First-principles data

compound	symmetry	case	functional	remark	result
Co1 Rh2 W1(010)	Ama2	9.2 Å thick film	BEEF-vdW	doubtful	work function 5.06 eV
NpI3	Cmcm	sheet, 1 layer	rVV10+SOC	-	maximum spin magnetic moment on a single atom 3.711 μ_B
SrZn3Ga9	P-1	neutral Ga vacancy (12-fold site), 26-atom cell, from the pure elements	PBEsol	doubtful: a label or description may not fit the structure that was computed	defect formation enthalpy ΔH_f 0.25 eV
MnCo2Al	Fm-3m	Pt substituting for Co, 1 in 16	PBEsol	-	N(E) within ~0.4 eV of E_F 0.597 states/eV per atom; spin polarization around the Fermi energy 69.57 %; total spin moment per cell 33.05 μ_B; maximum spin magnetic moment on a single atom 2.682 μ_B
Pd7 V1(100)	I4/mmm	9.7 Å thick film	r2SCAN	doubtful	average nearest-neighbor distance ⟨d_NN⟩ 2.653 Å; film thickness (nucleus to nucleus) 7.880 Å; shortest interatomic distance 2.568 Å
Ge1 Ni1 Y2(010)	P2_1/m	4.1 Å thick film	HSE06	doubtful: this k-mesh is coarse for a metal	electron affinity (EA) 2.70 eV
Mg3MoN3	Cmcm	(001) surface, 11.1 Å film	r2SCAN+SOC	-	N(E) within ~0.2 eV of E_F 0.198 states/eV per atom
As1 Cs1 S3	Immm	-	r2SCAN	-	formation enthalpy -0.64 eV atom⁻¹
Ru5Ir3AgCu	P3m1	-	HSE06	-	N(E) within ~0.4 eV of E_F 0.671 states/eV per atom; spin polarization around the Fermi energy -1.23 %; maximum spin magnetic moment on a single atom 1.492 μ_B
Mo1 N2 Ti1(10-10)	P-3m1	7.4 Å thick film	PBEsol	-	γ_surf 2.32 J/m^2
Ca1 S4 Sn3	Cmmm	bromine substitutional on sulfur (Br(S)) (next to 2 Ca and 4 Sn), 1 of 16 replaced	PBEsol	-	energy of substitution 0.57 eV
Al1 Ca4 Ga2(10-11)	R-3m	13.1 Å thick film	PBEsol+D3(BJ)	doubtful: it includes the strain energy of another functional's geometry	γ_surf 1.12 J/m^2
Bi1 Cl5 Hg4 S2	P2_1	lead substitutional on mercury (Pb(Hg)) (site 2 of 4), 1 of 8 replaced	PBEsol+D3	doubtful: it includes the strain energy of another functional's geometry	energy of substitution -0.59 eV
Ni4 Sb3 Sn1 Sr2	P-4m2	neutral missing nickel atom (v(Ni)) (site 2 of 3), 30-atom supercell, elemental reference states	PET-OMat-S (machine-learned potential)	-	defect formation enthalpy ΔH_f 0.27 eV
Ir2 Nb1 Sb2 Y1(100)	Pmn2_1	8.9 Å thick film	HSE06	-	theoretical bandgap 0.34 eV
Al2 P2 Sr1	P6_3/mmc	neutral aluminum-on-phosphorus antisite (Al(P)), 40-atom supercell, elemental reference states	r2SCAN	-	defect formation enthalpy ΔH_f 3.73 eV